formula	case	functional	result
subsurface interstitial N under the Co/Si-terminated CoSi(100) surface	the most weakly bound atom of an adsorbed layer of 5.1 N atoms/nm² (4 per cell), with the others left on the surface, most stable site 2.15 to 4.3 Å deep	rev-vdW-DF2	h_N above the clean-surface top atomic plane -2.84 Å; shortest d(N–Si) 1.72 Å; shortest d(N–Co) 1.84 Å; distance from N to its nearest N neighbor in the adlayer 4.30 Å; partial charge on N from Bader analysis -1.83 e
the transition state for diffusion of N into the stepped Ir(211) surface	the most weakly bound atom of an adsorbed layer of 5.5 N atoms/nm² (4 per cell), with the others left on the surface, between its most stable site on the surface and that up to 2.15 Å deep	rev-vdW-DF2	h_N above the clean-surface top atomic plane -0.56 Å; shortest d(N–Ir) 1.90 Å; distance from N to its nearest N neighbor in the adlayer 2.91 Å; partial charge on N from Bader analysis -0.74 e